Mg-Zr co-doped wurtzite AlN with 8.33% Mg and 8.33% Zr on the cation sites, (0001) film, +1% biaxial strain, one Al40Mg4Zr4N48 SQS / r2SCAN+rVV10 (remark: this method missed its lab check) / thickness-mode electromechanical coupling coefficient kt² 14.3 %
NiH + O channel of gas-phase Ni(O)H dissociation / r2SCAN-D4//ωB97X-D3(BJ) (remark: not checked against measurements; a ground state's spin is unsure) / BDE at 0 K 3.54 eV